First-principles data

Within LDA, PdIn (R-3m, rhombohedral) is found to have a cell volume per atom of 16.6 A^3/atom.